* Nb2MoRu9 (No. 164): PBEsol average DOS within approximately ±0.4 eV of the Fermi level 1.042 states/eV per atom, Voigt–Reuss–Hill shear modulus 153.4 GPa, modulus of elasticity (Hill average) 394.2 GPa, highest zone-center phonon frequency of the computed cell 227.0 1/cm, energy relative to the composition-weighted average of NbRu3 and MoRu3 in their Pm-3m forms -1.471 meV atom⁻¹, isotropic Poisson ratio (VRH) 0.285
* LaSi4Ge (No. 8): PET-OMAD-S (machine-learned potential) isotropic aggregate VS 3.222 km/s, θD from the mean sound velocity 404.6 K
* AgPtSb (No. 216): mBEEF formation energy from the elements -0.29 eV atom⁻¹
* Mn2OSe (No. 43): BEEF-vdW maximum local spin moment 4.116 μB
* Cd2HgSeTeS (No. 5): HISS directionally averaged hole effective mass (harmonic mean) 0.265 m₀, highest zone-center phonon frequency of the computed cell 273.2 1/cm
* RbAuSe2 (P4/mbm): r2SCAN formation energy from the elements -0.72 eV atom⁻¹
* LaNiCuSi (No. 186): r2SCAN electrical resistivity at 300 K 38.2 μΩ·cm
* CdSnTe2 (No. 166), at the lattice parameters of MgSnTe2: r2SCAN ρab (phonon-limited, 300 K) 110.9 μΩ·cm, phonon contribution to the c-axis resistivity at 300 K 102.0 μΩ·cm, electron-phonon interaction constant lambda 0.623, conduction-electron mean free path at 300 K 5.272 nm
* HfAuGa (F-43m): r2SCAN theoretical band gap Eg 0.71 eV
* Na2ThP2 (P-3m1): PBEsol mean atomic volume 24.0 Å3/atom
* CsVBr6 (C2/m): DD-r²SCANH theoretical smallest direct gap 1.468 eV
* Zr2Ni2AlSb (I-42d): HSE06 unit-cell parameter a 6.002 Å, c-axis lattice parameter 12.01 Å, ρ 6.887 g/cm3, average nearest-neighbor distance 2.564 Å
* MgHgS2 (No. 166), at 4 GPa: PBEsol (remark: without LO-TO splitting) highest-frequency Γ mode without LO–TO splitting 406 1/cm
* In4Sn4Bi3Sb (P-43m): r²SCAN+rVV10+SOC formation energy from the elements 0.16 eV atom⁻¹
* LaAlSe2 (No. 31): r2SCAN (remark: without LO-TO splitting) highest-frequency Γ mode without LO–TO splitting 346 1/cm
* Al4Se3SH4 (No. 1): optB88-vdW (remark: doubtful) me* 0.74 m₀
* Cu2ZnCdV2O8 (No. 12): PET-MAD-S 1.6 (machine-learned potential) mean atomic volume 11.7 Å3/atom
* Cu3In (No. 221), at the lattice parameters of Ag3In: HSE06 average DOS within approximately ±0.2 eV of the Fermi level 0.268 states/eV per atom, average Fermi velocity 13.17 10⁵ m/s
* CuAl3As2Se2 (P-4m2): r2SCAN unit-cell parameter a 3.973 Å, c-axis lattice parameter 11.26 Å, ρ 4.223 g/cm3, average nearest-neighbor distance 2.431 Å
* Cu4LiI5 (No. 166): HSE06 mean atomic volume 24.4 Å3/atom
* stannite Cu2ZnSiTe4 (No. 121): r2SCAN ρ 5.708 g/cm3, average nearest-neighbor distance 2.570 Å, unit-cell parameter a 5.978 Å, c-axis lattice parameter 11.90 Å, average distance from the Si site to its 4 nearest neighbors 2.560 Å; vs experiment: density = 5.77 g/cm³ (stannite, 300 K, X-ray), a = 5.98, c = 11.78 Å (tetragonal)
* Zr2InS (No. 160): r²SCAN+rVV10 average DOS within approximately ±0.2 eV of the Fermi level 0.501 states/eV per atom, average Fermi velocity 4.202 10⁵ m/s
* YAgS2 (No. 113): rev-vdW-DF2 me* 0.42 m₀
* HfGeTe (No. 129): LDA (remark: doubtful) average DOS within approximately ±0.2 eV of the Fermi level 0.159 states/eV per atom